Calculated properties

monoclinic HfO2, Al_Hf-Al_Hf associate, spin magnetic moments of 1 and 0 μB in charge states -1 and -2, respectively, metastable in charge state -1; r²SCAN (remark: one charge is never the lowest (negative U); the host also self-traps holes; such energies were too low in their lab check); vertical photoionization energy (hole release from charge -1) 1.77 eV
C_ad on the (0001) face of Ti, C at its most stable site, 1.9 atoms/nm²; RPBE on rescaled rev-vdW-DF2 geometries (remark: the same calculation in rev-vdW-DF2 missed its lab check on pure metals; magnetic, but relaxed without spin); adsorption energy (C taken from gaseous CH4 minus 2 H2, negative if exothermic) 0.81 eV
Si(111), with one H on each top Si atom, then modified (H replaced by I: 7.8 per nm²), recoil ejection of SiI from the surface, kick along the outward normal to the group SiI as a whole, which has 3 Si-Si bonds to the surface and whose Si lies 2.45 Å below the highest atom, 1.15 nm² cell at 0 K; r2SCAN molecular dynamics (remark: not checked against measurements; it's so stretched that it may come apart); outward kinetic energy left to the SiI once it has escaped (estimated after a recoil of 30.71 eV) 21.13 eV
hydroxylated α-Al2O3(0001), with 15.3 bridging OH per nm², C atom (in C4H13AlNO; bonded to 3 H and N; one of 2 alike) of the adsorbed product of the step O-AlH2(NEtMe2)* + H2O → O-AlH(OH)(NEtMe2)* + H2 (earlier: AlH3(NEtMe2) binds at O-H and loses H as H2), coverage 0.73 per nm²; HSE06 ΔSCF on r2SCAN+rVV10 geometries (remark: not checked against measurements; the product may have lower forms); core-level C 1s binding-energy shift (relative to C bonded to 3 H and N in gaseous AlH3(NEtMe2)) -2.20 eV